First-principles data

compound & system & method & remark & attacked-P to double-bond-O distance [angstrom] & r(P_attacked–H_mol) for the molecule's attacking atom [angstrom] & H···H distance (attacking atom of the molecule to transferred atom) [angstrom] & O–H separation, O of the double bond to the transferred H [angstrom] \\
\hline
BPSG oxide with atomic ratios B/Si = 3/14 and P/Si = 2/14 (simulation cell Si$_{28}$B$_{6}$P$_{4}$O$_{75}$) & reaction P=O + H2 → P(H)-OH of one molecule with one P=O bond, at one 1.46 Å bond picked as typical, with the attacked P bonded to 4 O, and the double bond's O to 1 P, in the product & r²SCAN+rVV10 & the glass is a bond-switching model & 1.61 & 1.42 & 2.13 & 0.97 \\